- Si-H/NH-terminated β-Si3N4(0001) (6.0 and 6.0 nm⁻², respectively), MoF6 adsorbed, cell footprint 1.50 nm², gas pressure set to 10 Pa: transition-state theory on r²SCAN+rVV10 (remark: not checked against measurements; includes a rearrangement of the surface; the adsorbed molecule has a nearly broken bond) log10 of the equilibrium fractional coverage by the intact molecule, ignoring reactions (250 °C) 0.0
- a-HfO2 slab with 6.7 surface OH per nm², reaction C2H5S* + H2O → EtSH + OH* at a full inhibitor layer of ethanethiol (bound by EtSH + OH* → C2H5S* + H2O; 3.3 per nm²), A = 1.19 nm² per cell: r²SCAN+rVV10 (remark: this method missed its lab check on layers' densities and losses; one patch of a glass that a learned potential made; the reference surface relaxed to a lower form; the saddle may be that of another motion) activation barrier (from the adsorbed state) 0.69 eV, transition-state energy (relative to the separated reactants) -0.04 eV
- clean (100)-oriented TiN surface, reaction SiMe2(nOct)(NMe2) → SiMe2(nOct)* + NMe2* (SiMe2(nOct)(NMe2) = (dimethylamino)dimethyl(octyl)silane), A = 1.78 nm² per cell: r²SCAN+rVV10 (remark: this method missed its lab check on barriers) transition-state energy (relative to the separated reactants) -0.36 eV
- amorphous SiO2 with 4.1 OH per nm², reaction O-H* + Ru(EtCp)(NC4H4) → O-Ru(EtCp)* + pyrrole (Ru(EtCp)(NC4H4) = (ethylcyclopentadienyl)(pyrrolyl)ruthenium) at a full inhibitor layer of (dimethylamino)trimethylsilane (bound by SiMe3(NMe2) + H* → SiC3H9* + C2H7N; 2.8 per nm²), 1.45 nm² cell, gas at 10 Pa: transition-state theory on r²SCAN+rVV10 (remark: not checked against measurements; one patch of a glass that a learned potential made; the slab has a lower form; with estimated vibrations) log10 of the net rate per site in s⁻¹, ignoring competing reactions (150 °C) -9.4, log10 of the net rate per site in s⁻¹, ignoring competing reactions (250 °C) -6.9, log10 of the net rate per site in s⁻¹, ignoring competing reactions (350 °C) -5.3
- bare W(110) surface, reaction MoCl5 → MoCl4* + Cl* at a full inhibitor layer of butanal (bound by butanal → C4H7O* + ½ H2; 4.0 per nm²), less one molecule per cell,, cell footprint 1.48 nm², gas pressure set to 10 Pa: transition-state theory on rev-vdW-DF2//r²SCAN+rVV10 (remark: not checked against measurements; other bonds change too; the inhibitors move aside, over an unknown barrier; the product can fall back, so it assumes a further step that takes 1 s; with estimated vibrations) log10 of the net rate per site in s⁻¹, ignoring competing reactions (250 °C) -7.6, log10 of the net rate per site in s⁻¹, ignoring competing reactions (400 °C) -5.7, log10 of the net rate per site in s⁻¹, ignoring competing reactions (550 °C) -4.5
- bare Cu(111), reaction Rh(acac)3 → C15H20O6Rh* + H* (by C-H scission; Rh(acac)3 = tris(acetylacetonato)rhodium), 1.48 nm² cell: rev-vdW-DF2//r²SCAN+rVV10 (remark: r2SCAN+rVV10 missed its lab check on barriers; a lower, reacted state exists) activation barrier (from the adsorbed state) 0.88 eV
- amorphous WO3 with 4.1 OH per nm² (a model of tungsten's native oxide), carrying the product of Mo(PhEt)2 → Mo(PhEt)* + PhEt, H2 adsorbed, cell footprint 1.46 nm², gas pressure set to 10 Pa: transition-state theory on optB88-vdW//r²SCAN+rVV10 (remark: not checked against measurements; one patch of a glass that a learned potential made; the precursor's own reaction is doubtful) log10 of the equilibrium fractional coverage by the intact molecule, ignoring reactions (250 °C) -7.4
- bare Ru(0001) surface, reaction Ru(tmm)(CO)3 → C7H5O3Ru* + H* (by C-H scission; Ru(tmm)(CO)3 = tricarbonyl(trimethylenemethane)ruthenium) at a full inhibitor layer of (3-aminopropyl)triethoxysilane (bound by APTES → SiC9H22NO3* + ½ H2; 1.3 per nm²), cell footprint 1.57 nm², gas pressure set to 10 Pa: transition-state theory on optB88-vdW//r²SCAN+rVV10 (remark: not checked against measurements; assumes that the H is carried off; with estimated vibrations) log10 of the net rate per site in s⁻¹, ignoring competing reactions (150 °C) 0.1, log10 of the net rate per site in s⁻¹, ignoring competing reactions (250 °C) -0.2, log10 of the net rate per site in s⁻¹, ignoring competing reactions (350 °C) -0.3
- hydroxylated h-La2O3(0001) with 10.0 OH nm⁻², reaction Ru(tmm)(CO)3 → RuC7H6O3* (in which the surface's O-H bond parts; Ru(tmm)(CO)3 = tricarbonyl(trimethylenemethane)ruthenium) at a full inhibitor layer of butanethiol (bound by BuSH + OH* → C4H9S* + H2O; 5.8 per nm²), less one molecule per cell,, A = 1.20 nm² per cell: r²SCAN+rVV10 (remark: an unconfirmed saddle; the slab has a lower form; the surface has many forms, and lower ones may exist) reacting C-O distance at the transition state 1.81 Å, reacting O-H distance at the transition state 0.99 Å
- disordered RuO2 layer on Ru(0001), with 3.8 OH per nm² (a model of ruthenium's native oxide), reaction O-H* + HfCp(OMe)3 → O-Hf(OMe)3* + CpH (HfCp(OMe)3 = (cyclopentadienyl)trimethoxohafnium), A = 1.57 nm² per cell: RPBE//r²SCAN+rVV10 (remark: not checked against measurements; its electronic state is in doubt; one patch of a glass that a learned potential made) reaction energy (from the separated reactants to the adsorbed products) 1.45 eV, reaction energy (from the separated reactants to the separated products, with the surface annealed) 0.74 eV
- Mo native oxide, modeled as a-MoO3 with 4.1 OH/nm², reaction O-H* + Ru(EtCp)2 → O-Ru(EtCp)* + EtCpH (Ru(EtCp)2 = bis(ethylcyclopentadienyl)ruthenium) at a full inhibitor layer of bis(dimethylamino)dimethylsilane (bound by SiMe2(NMe2)2 + H* → SiC4H12N* + C2H7N; 2.0 per nm²), less one molecule per cell,, A = 1.46 nm² per cell: optB88-vdW//r²SCAN+rVV10 (remark: not checked against measurements; one patch of a glass that a learned potential made) reaction energy (from the separated reactants to the adsorbed products) -0.82 eV, reaction energy (from the separated reactants to the separated products) 0.54 eV
- clean (110)-oriented NiAl surface, tetrakis(ethylmethylamido)hafnium adsorbed, A = 0.92 nm² per cell: optB88-vdW//r²SCAN+rVV10 (remark: not checked against measurements; crowded by its periodic images) molecular adsorption energy (negative if bound) -2.27 eV
- OH-terminated wz-CoO(0001), 5.7 bridge-bonded OH per nm², a model for cobalt's native oxide, reaction Ru(tmm)(CO)3 → C7H5O3Ru* + H* (by C-H scission, and then H2O leaves to the gas; Ru(tmm)(CO)3 = tricarbonyl(trimethylenemethane)ruthenium) at a full inhibitor layer of (dimethylamino)trimethylsilane (bound by SiMe3(NMe2) + H* → SiC3H9* + C2H7N; 2.8 per nm²), less one molecule per cell,, cell footprint 1.40 nm², gas pressure set to 10 Pa: transition-state theory on rev-vdW-DF2//r²SCAN+rVV10 (remark: not checked against measurements; this method nearly closes the oxide's gap; with estimated vibrations) log10 of the net rate per site in s⁻¹, ignoring competing reactions (150 °C) -7.4, log10 of the net rate per site in s⁻¹, ignoring competing reactions (250 °C) -6.2, log10 of the net rate per site in s⁻¹, ignoring competing reactions (350 °C) -5.4
- bare Co(0001), reaction C5H7O2* + H2O → Hacac + OH* at a full inhibitor layer of acetylacetone (enol) (bound by Hacac → C5H7O2* + ½ H2; 2.7 per nm²), 1.47 nm² cell: RPBE//r²SCAN+rVV10 (remark: r2SCAN+rVV10 missed its lab check on layers' densities and losses) reaction energy (from the separated reactants to the adsorbed products) 1.08 eV, reaction energy (from the separated reactants to the separated products) -1.05 eV, desorption energy of the gaseous product -2.13 eV
- bare Cu(111) versus amorphous SiO2 with 4.1 OH per nm², initial uptake of trihydrido(trimethylamine)aluminium with no inhibitor, precursor at 10 Pa: transition-state theory on r²SCAN+rVV10 (no better than guessing on published processes) (remark: this method missed its lab check on sticking probabilities; first steps on ideal surfaces, not a film's selectivity; one patch of a glass that a learned potential made; the slab has a lower form; this approach missed its lab check on selectivity; uptake on Cu(111) may be too high) log10 of the uptake rate on Cu(111) over that on SiO2 (150 °C) 0.0, log10 of the uptake rate on Cu(111) over that on SiO2 (250 °C) 0.0, log10 of the uptake rate on Cu(111) over that on SiO2 (350 °C) 0.1
- amorphous Al2O3 with 7.2 OH per nm², carrying the product of O-H* + MoCp2H2 → O-MoH2(C5H5)* + CpH, reaction MoH2(C5H5)* + H2 → MoH3* + CpH, cell footprint 1.11 nm², gas pressure set to 10 Pa: transition-state theory on HSE06-D3(BJ)//r²SCAN+rVV10 (remark: not checked against measurements; a lower path may exist; a spin crossing wasn't calculated; one patch of a glass that a learned potential made; the product can fall back, so it assumes a further step that takes 1 s; the slab has a lower form) log10 of the net rate per site in s⁻¹, ignoring competing reactions (150 °C) -18.2, log10 of the net rate per site in s⁻¹, ignoring competing reactions (250 °C) -16.8, log10 of the net rate per site in s⁻¹, ignoring competing reactions (350 °C) -15.5, log10 of the net rate per site in s⁻¹, ignoring competing reactions (450 °C) -12.6
- bare cubic TaN(100), distorted, reaction Hf(OiPr)4 → C12H27HfO4* + H* (by C-H scission, with the H going to the surface's N; Hf(OiPr)4 = tetraisopropoxohafnium), 1.54 nm² cell, gas at 10 Pa: transition-state theory on r²SCAN+rVV10 (remark: this method missed its lab check on sticking probabilities; a structure isn't fully relaxed; the ideal slab's distortion is peculiar to this cell; the product can fall back, so it assumes a further step that takes 1 s; with estimated vibrations) log10 of the net rate per site in s⁻¹, ignoring competing reactions (150 °C) -10.5, log10 of the net rate per site in s⁻¹, ignoring competing reactions (250 °C) -8.6, log10 of the net rate per site in s⁻¹, ignoring competing reactions (350 °C) -7.4, log10 of the net rate per site in s⁻¹, ignoring competing reactions (450 °C) -6.5
- bare WC(0001), W-terminated, reaction RuCp2 → C10H9Ru* + H* (by C-H scission; RuCp2 = bis(cyclopentadienyl)ruthenium), A = 0.88 nm² per cell: RPBE//r²SCAN+rVV10 (remark: not checked against measurements) reaction energy (from the separated reactants to the adsorbed products, with the surface annealed) -0.46 eV
- Si(100)-(2×1), with one H on each dimer atom, carrying the product of Si-H* + Ru(cymene)(chd) → Si-Ru(cymene)(chd·H)*, reaction Ru(cymene)(chd·H)* + H2 → Ru(chd·H)(H2)* + cymene (with further changes of bonds), cell footprint 1.18 nm², gas pressure set to 10 Pa: transition-state theory on ωB97M-V//r²SCAN+rVV10 (remark: not checked against measurements; a lower path may exist; other bonds change too; the precursor's own reaction is doubtful; with estimated vibrations) log10 of the net rate per site in s⁻¹, ignoring competing reactions (150 °C) -11.9, log10 of the net rate per site in s⁻¹, ignoring competing reactions (250 °C) -8.8, log10 of the net rate per site in s⁻¹, ignoring competing reactions (350 °C) -6.8, log10 of the net rate per site in s⁻¹, ignoring competing reactions (450 °C) -5.2